DFT results

Nb3W3Ga2 [R32] was studied in GGA-PBEsol, where its density of states within about 0.4 eV of the Fermi energy equals 0.924 states/eV per atom and its enthalpy of mixing ΔH_mix from the Pm-3n end members W3Ga and Nb3Ga equals -1.354 meV atom⁻¹.

A Br dopant on a Te site (site 3 of 3) in Zr5Te6 [P-3m1] (1 out of 18) was studied in r²SCAN+SOC, where its density of states within about 0.4 eV of the Fermi energy equals 0.554 states/eV per atom.

Within r²SCAN, the (010) surface of R-Nb2O5 [C2/m] (3.8 Å film) is found to have a calculated E_gap of 3.14 eV. In experiments on Nb2O5 (phase not stated), the band gap is 3.4 eV (n-type).

Within GGA-PBEsol, a film, in (001) orientation, of ScGe (scandium monogermanide) (thickness ~10 Å, Zr replacing the outermost Sc atoms) is found to have a workfunction of 3.56 eV.

VSnS2Se2 [P2/m] was studied in OFR2, where its calculated E_gap equals 0.00 eV.

TiAg3Zn12 [P4/mmm] was studied in SG4, where its density of states within about 0.4 eV of the Fermi energy equals 0.295 states/eV per atom.

Within SCAN+rVV10, a neutral interstitial H atom in Ga2Al3As4Sb [Imm2] (30-atom simulation cell) is found to have a calculated largest eigenvalue gap in the neighborhood of the Fermi level of 0.915 eV and a calculated occupied-unoccupied gap of 0.000 eV.

Within r²SCAN+D3(BJ)-ATM, AlSbSe4 [C2/m] is found to have a density of states within about 0.4 eV of the Fermi energy of 0.454 states/eV per atom.